{"formula": "Hf3Zr5N8", "sg": "No. 166", "case": "C substitutional on N (next to 3 Hf and 3 Zr), substitution level 1/16", "xc": "HSE", "DOS near EF (about ±0.4 eV) [states/eV per atom]": 0.263}